[DFT-PBEsol] InGa₂AlSb₂As₂ [Cm], uniaxial [001] strain of -2%: E_strain = 2.845 meV per atom, uniaxial stress (+ tensile, − compressive) = -1.679 GPa
[optB88-vdW] InGa₂AlSb₄ [P4̄2m], -1% (001) biaxial strain: E_strain = 1.263 meV per atom, mean in-plane stress σ∥ (positive = tensile) = -0.643 GPa
[DFT-PBEsol] half-Heusler LiZnN, uniaxial [111] strain of +1%: E_strain = 0.493 meV per atom, uniaxial stress (+ tensile, − compressive) = 1.837 GPa
[r²SCAN-L] InGa2AlAs4 [Amm2], -1% uniaxial strain along [100]: E_strain = 0.643 meV per atom, uniaxial stress (+ tensile, − compressive) = -1.044 GPa